Co1 Pt1, film, in (10-10) orientation,, around 9 angstroms thick, outermost platinum swapped out for nickel by HSE03 => DOS near E_F (about ±0.2 eV) 0.328 states/eV per atom, spin polarization near E_F -18.14 %, maximum local spin moment 2.272 Bohr magnetons
Mg2 Pd1 Sc2 (I4/mmm), (110) surface, 4.6 Å slab by DFT (PBEsol) (remark: doubtful) => DOS near E_F (about ±0.2 eV) 1.112 states/eV per atom
Al1 C2 V4 Zn1 (P-6m2), (11-20) surface, 7.2 Å slab by r2SCAN meta-GGA => DOS near E_F (about ±0.2 eV) 0.740 states/eV per atom
Mg2 Nb1 Pd3 (P4/mmm), (110) surface, 4.1 Å slab by DFT (PBEsol) => DOS near E_F (about ±0.2 eV) 0.801 states/eV per atom
Cu1 Ga1 Mg4 (C2/c), (001) surface, 7.2 Å slab by HSE06 hybrid DFT => DOS near E_F (about ±0.2 eV) 0.358 states/eV per atom
Al3 Ge2 Ni1 Y3 (P-62m), (10-10) surface, 17.9 Å slab by optB86b-vdW => DOS near E_F (about ±0.2 eV) 0.461 states/eV per atom
Ba1 Ca4 Sr8 (I4/m), (100) surface, 14.8 Å slab by HSE06 hybrid DFT => DOS near E_F (about ±0.2 eV) 1.133 states/eV per atom
Pd3 Rh1 (I4/mmm), (100) surface, 5.8 Å slab by HSE12s => DOS near E_F (about ±0.2 eV) 0.405 states/eV per atom, spin polarization near E_F -47.23 %, maximum local spin moment 1.775 Bohr magnetons
S3 Se1 Sn1 Ti1 (Cm) by GAM => DOS near E_F (about ±0.2 eV) 0.207 states/eV per atom
Cu4 Rh1 Zn5 (P4/mmm), (110) surface, 6.3 Å slab by DFT (PBEsol) => DOS near E_F (about ±0.2 eV) 0.362 states/eV per atom
NbRu2RhAl2 (P4mm), (110) surface, 8.6 Å film by HSE06 hybrid DFT => DOS near E_F (about ±0.2 eV) 0.410 states/eV per atom
Fe1 Hf1 P1 (Pnma), (100) surface, 15.5 Å slab by DFT (PBEsol) => DOS near E_F (about ±0.2 eV) 0.725 states/eV per atom
Ta2 Ti1 (I4/mmm), (110) surface, 9.3 Å slab by HSE06 hybrid DFT => DOS near E_F (about ±0.2 eV) 1.019 states/eV per atom
Ir1 Ru2 (P-3m1) by vdW-DF-cx => DOS near E_F (about ±0.2 eV) 0.861 states/eV per atom
YCuP (P-6m2), (11-20) surface, 11.7 Å film by WC (remark: doubtful) => DOS near E_F (about ±0.2 eV) 0.617 states/eV per atom
Mo2GaC (R3m), (11-20) surface, 7.5 Å film by DFT (PBEsol) => DOS near E_F (about ±0.2 eV) 0.702 states/eV per atom